DFT results

compound & space group & system & theory & remark & formation energy [eV per atom] & experimental value \\
\hline
Hf2Ti2NbN5 & Cm & - & DFT-PBE & doubtful: it includes the strain energy of another functional's geometry & -1.64 & - \\
hexagonal tungsten bismuth bromide WBiBr & P$\bar{6}$m2 & - & DFT (LDA) & doubtful: it includes the strain energy of another functional's geometry & 0.34 & - \\
WSiC2 & P3m1 & P3m1 order with 38% unlike pairs & SevenNet-l3i5 (machine-learned potential) & - & 0.20 & - \\
trigonal SbBN$_{2}$ & P$\bar{3}$m1 & - & DFT (LDA) & doubtful: it includes the strain energy of another functional's geometry & 0.17 & - \\
orthorhombic TeSe$_{3}$ & Fmmm & - & DFT-PBEsol & doubtful: it relaxed to a cell whose proportions differ from the given one's by over 8% & 0.08 & - \\
rhombohedral InSb$_{3}$Se$_{2}$Te$_{4}$ & R3m & - & SevenNet-0+D3(BJ) (machine-learned potential) & - & -0.25 & - \\
Hf3Fe6Sn2C & P-3m1 & - & SevenNet-l3i5 (machine-learned potential) & - & 0.05 & - \\
tetragonal cesium lithium aluminum iodide Cs$_{2}$LiAlI$_{6}$ & P4/mmm & - & WC & - & -1.52 & - \\
tetragonal Li$_{3}$PS$_{4}$ & I$\bar{4}$2m & - & DFT-PBEsol & doubtful: it includes the strain energy of another functional's geometry & -0.94 & - \\
monoclinic Pd-Ni-Al compound PdNi$_{5}$Al$_{6}$ & C2/m & - & DFT (LDA) & doubtful: it includes the strain energy of another functional's geometry & -0.71 & - \\
Ge5SiN8 & R-3m & - & DFT-PBE & doubtful: it includes the strain energy of another functional's geometry & -0.16 & - \\
orthorhombic SiC & Pmma & - & AM05 & doubtful: it includes the strain energy of another functional's geometry & 0.47 & SiC (phase not stated): formation enthalpy = -15 kcal/mol (298 K) \\
tetragonal lithium scandium nickel oxide LiScNi$_{2}$O$_{4}$ & P4/mmm & - & DFT-PBE & - & -1.72 & - \\
monoclinic HfZr$_{2}$GeO$_{8}$ & Cm & - & DFT-PBEsol & - & -3.06 & - \\
tetragonal strontium iron phosphide SrFe$_{2}$P$_{2}$ & I4/mmm & - & DFT-PBEsol & - & -0.92 & - \\
fluorite-type SnO2 & Fm-3m & - & SevenNet-0 (machine-learned potential) & - & -1.45 & SnO2 (tetragonal, P42/mnm): formation enthalpy = -580.7 kJ/mol (298 K) \\
orthorhombic Ru-Ni-Cu-Al compound RuNiCuAl$_{3}$ & Amm2 & - & DFT-r2SCAN & - & -0.60 & - \\
NaZnP & P4/nmm & - & PET-OMAD-S (machine-learned potential) & - & -0.41 & - \\
monoclinic MnPTe$_{3}$ & C2/m & - & rev-vdW-DF2 & - & 0.00 & - \\
rhombohedral ZrVSiN & R3m & - & DFT (LDA) & - & -1.04 & - \\
TlBiCr2O6 & Pmm2 & - & DFT-r2SCAN & - & -1.64 & - \\
orthorhombic magnesium zinc oxide MgZn$_{3}$O$_{4}$ & Amm2 & - & MACE-MPA-0 (machine-learned potential) & - & -1.84 & - \\
cubic Nb$_{2}$CN & Fd$\bar{3}$m & - & DFT-r2SCAN & doubtful: it includes the strain energy of another functional's geometry & -0.97 & - \\
orthorhombic tungsten molybdenum oxide W$_{3}$MoO$_{12}$ & Amm2 & - & DFT-PBE & doubtful: it includes the strain energy of another functional's geometry & -2.09 & - \\